DFT results

| formula | system | functional | remark | ¹¹⁵In quadrupolar coupling constant C_Q [MHz] | electric-field-gradient (EFG) asymmetry η |
|---|---|---|---|---|---|
| amorphous InGaZnO4 of low density (5.24 g/cm³) | In atom (with a share of the trapped electrons; neighbours O at 2.13, 2.15 and 2.17 Å; nearest metal Zn at 2.71 Å; 2.02 Å from the defect) at an O vacancy holding one H (charge -1; as H on metal; the missing O was bonded to 2 In, 1 Ga and 1 Zn; nearest metals Zn at 1.8 Å, Ga at 1.9 Å, In at 2.0 Å, In at 2.6 Å and In at 3.8 Å) | r²SCAN | such values missed their lab check, which had only other elements; a learned potential made the glass; it may ionize in a larger cell; metals trap two of the electrons, and in HSE06 such forms are almost never as stable as charge +1 | -174 | 0.83 |